First-principles data

1. unsupported (100) nanosheet comprising 4 cationic layers of antipolar Pbca-Hf0.5Zr0.5O2, indexed on a 10.0 × 5.2 × 5.1 Å cell, Hf and Zr in alternate planes, bare: r2SCAN+rVV10 (remark: not checked against measurements) spacing between cation layers 1 and 2 (counted from the surface, mean of both faces) 2.257 Å, spacing between cation layers 2 and 3 (counted from the surface, mean of both faces) 2.709 Å